Within r2SCAN, a substitutional La impurity at the Sr site (La_Sr) in orthorhombic Sr2Ag4GaSn3 (space group C222) (1 in 6) (remark: doubtful: the k-mesh, or the interpolation on it, may be too coarse) is found to have a lattice parameter a of 6.438 angstrom, a lattice parameter b of 6.453 angstrom, a unit-cell edge length c of 11.74 angstrom and a per-atom volume change ΔV/V_0 of -0.639 %. rhombohedral Mn4Co3 (space group R-3) was studied in r2SCAN, where its lattice parameter a equals 10.76 angstrom and its unit-cell edge length c equals 5.003 angstrom. Se substituting for S in Pd3AgS4 (space group P42/m) (1 in 16) was studied in r2SCAN, where its lattice parameter a equals 6.682 angstrom, its unit-cell edge length c equals 6.620 angstrom, its average distance from the dopant site to its 4 nearest neighbors equals 2.474 angstrom and its per-atom volume change ΔV/V_0 equals 0.902 %. Within r2SCAN, monoclinic IrPt3Ge4 (space group Pm) is found to have a lattice parameter a of 5.654 angstrom, a lattice parameter b of 3.703 angstrom and a unit-cell edge length c of 6.157 angstrom. Within r2SCAN, C substituting for O in Ti6NO (space group R-3) (1 in 4) is found to have a lattice parameter a of 5.134 angstrom, a unit-cell edge length c of 14.48 angstrom, an average distance from the dopant site to its 6 nearest neighbors of 2.101 angstrom and a per-atom volume change ΔV/V_0 of 0.704 %. Within r2SCAN, a substitutional Ni impurity at the Co site (Ni_Co) in rhombohedral Ta2CrCo3 (space group R-3m) (1 in 12) is found to have a lattice parameter a of 4.804 angstrom, a unit-cell edge length c of 11.40 angstrom, an average distance from the dopant site to its 6 nearest neighbors of 2.397 angstrom and a per-atom volume change ΔV/V_0 of 0.165 %. Within r2SCAN, As substituting for S in CuAlSTe (space group I212121) (1 in 8) is found to have a lattice parameter a of 5.655 angstrom, a lattice parameter b of 5.702 angstrom, a unit-cell edge length c of 11.32 angstrom, an average distance from the dopant site to its 4 nearest neighbors of 2.388 angstrom and a per-atom volume change ΔV/V_0 of 0.898 %. tetragonal La8Zn (space group I4/mmm) was studied in r2SCAN, where its lattice parameter a equals 10.95 angstrom, its unit-cell edge length c equals 5.068 angstrom, its density equals 6.430 g/cm3, its mean nearest-neighbour distance equals 3.440 angstrom and its shortest interatomic distance equals 3.395 angstrom.